Simulation summary

At the DFT (PBEsol) level, a (10-10)-oriented film of SnSc2MgO6 (~9 Å thick, indexed on the ordered crystal's axes, outermost Sc replaced by Al) shows a mean nearest-neighbour distance of 1.970 angstrom, a vertical distance between the top and bottom atoms of 7.291 angstrom and a nearest-neighbour separation between a substitutional atom and the host film of 1.727 angstrom. According to r2SCAN meta-GGA, the (110) surface of Zr2NbAg (space group P4/mmm) (4.8 Å film) has a mean nearest-neighbour distance of 2.771 angstrom, a slab thickness d between the centres of the outermost atoms of 2.529 angstrom and a closest atom–atom distance of 2.730 angstrom. According to r2SCAN meta-GGA, the (100) surface of Pt2Al (space group Pnma) (5.4 Å film) has a mean nearest-neighbour distance of 2.524 angstrom, a slab thickness d between the centres of the outermost atoms of 4.807 angstrom and a closest atom–atom distance of 2.489 angstrom. At the r2SCAN meta-GGA level, a (10-10) slab of GaRhZr (space group P-62m) (6.2 Å thin film) shows a mean nearest-neighbour distance of 2.610 angstrom, a slab thickness d between the centres of the outermost atoms of 4.538 angstrom and a closest atom–atom distance of 2.526 angstrom. According to DFT (PBEsol), the (001) surface of IrCo (space group I41/amd) (7.4 Å film) has a mean nearest-neighbour distance of 2.520 angstrom, a slab thickness d between the centres of the outermost atoms of 5.448 angstrom and a closest atom–atom distance of 2.512 angstrom. According to DFT (PBEsol), a (100) slab of VHf4N4 (space group I4/m) (6.9 Å thin film) has a mean nearest-neighbour distance of 2.088 angstrom, a slab thickness d between the centres of the outermost atoms of 6.330 angstrom and a closest atom–atom distance of 1.923 angstrom. According to DFT (PBEsol), a (100)-oriented film of SnRuCa (~9 Å thick, indexed on the ordered crystal's axes, outermost Ca replaced by Sr) has a mean nearest-neighbour distance of 2.729 angstrom, a vertical distance between the top and bottom atoms of 7.274 angstrom and a nearest-neighbour separation between a substitutional atom and the host film of 3.115 angstrom. At the r2SCAN meta-GGA level, a (10-10) slab of GaNiTa (space group P-62m) (16.3 Å thin film) shows a mean nearest-neighbour distance of 2.447 angstrom, a slab thickness d between the centres of the outermost atoms of 14.90 angstrom and a closest atom–atom distance of 2.351 angstrom.